Computed values

Task: estimate the finite-field PBEsol result for those unreacted O-H bonds that were held in place (16 per cell) around the step O-SiMe3* + AlMe3 → O-AlMe2* + SiMe4 (earlier: SiMe3(NMe2) binds at O-H and loses NMe2 as HNMe2) on hydroxylated α-Al2O3(0001), with 15.3 bridging OH per nm² (1.4 nm² cell) (remark: not checked against measurements; each bond is taken as a local mode).
Answer: summed infrared intensity of their stretches (before the step, field normal to the surface) 69 km/mol

Q: What does finite-field PBEsol give for those unreacted Si-H bonds that were held in place (3 per cell) around the step Si-H* + Hf(MeCp)2Me(OMe) → Si-Hf(MeCp)2(OMe)* + CH4 on Si(100)-(2×1), with one H on each dimer atom (1.2 nm² cell) (remark: not checked against measurements; the product may have lower forms; each bond is taken as a local mode)?
A: The summed infrared intensity of their stretches (after the step, field normal to the surface) is 29 km/mol.

Q: What does finite-field PBEsol give for those unreacted N-H bonds that were held in place (10 per cell) around the step N-H* + Hf(NEtMe)4 → N-Hf(NEtMe)3* + HNEtMe on α-cristobalite SiO2(101) with 4.9 NH2 per nm² (1.6 nm² cell) (remark: not checked against measurements; one of several forms of this termination; each bond is taken as a local mode)?
A: The summed infrared intensity of their stretches (before the step, field normal to the surface) is 41 km/mol.

Task: estimate the finite-field PBEsol result for those unreacted Ge-H bonds that were held in place (14 per cell) around the step H* + H* → H2(g) (with both atoms from the first of two neighbouring top atoms that aren't dimerised (GeH-H and GeH-H); each site atom also has an outer H) on H-terminated Ge(001)-(2×1) (2.6 nm² cell) (remark: not checked against measurements; the product may have lower forms; each bond is taken as a local mode).
Answer: summed infrared intensity of their stretches (after the step, field normal to the surface) 332 km/mol